Simulation summary

Formula, Symmetry, Method, Static dielectric constant
orthorhombic SiOF2, No. 57, r²SCAN and r²SCAN+rVV10, 3.3
monoclinic TaVO4, No. 14, r²SCAN+U and HSE06, 61.8
monoclinic BaMgSiS4, No. 11, r2SCAN, 14.4
triclinic C8H10CoN4O6S2, No. 2, r²SCAN+rVV10 and HSE06, 5.5